PBEsol run on cubic CrIrAl2(110) surface [Fm-3m], slab thickness = 6.4 Å finished: net magnetic moment = 0.86 μB per atom
AM05 run on CoNiAuCuN [Pmmm] finished: net magnetic moment = 0.27 μB per atom
PBEsol run on tetragonal ZrTiSn [I4/mmm] (remark: doubtful) finished: net magnetic moment = 0.09 μB per atom
r2SCAN run on cubic HfFePtAl(110) surface [F-43m], slab thickness = 6.6 Å (remark: doubtful) finished: net magnetic moment = 0.45 μB per atom
r2SCAN run on rhombohedral KIrF6(11-20) surface [R-3m], slab thickness = 3.8 Å finished: net magnetic moment = 0.25 μB per atom
r2SCAN run on rhombohedral Li2OsCl6 [R-3] finished: net magnetic moment = 0.22 μB per atom
r2SCAN run on orthorhombic Hf2CrN3 [Immm] finished: net magnetic moment = 0.43 μB per atom
SOGGA run on tetragonal MnCoZn2 [I4/mmm] finished: net magnetic moment = 1.15 μB per atom
HSE06 run on monoclinic DyNbO4(010) surface [C2/c], slab thickness = 10.9 Å finished: net magnetic moment = 0.83 μB per atom
r2SCAN+rVV10 run on monoclinic Zn3CoF8 [C2/m] finished: net magnetic moment = 0.25 μB per atom
HSE06+D3 run on monoclinic VCdI4 [C2/m] finished: net magnetic moment = 0.50 μB per atom
r2SCAN run on hexagonal GdPtP [P-6m2] finished: net magnetic moment = 2.39 μB per atom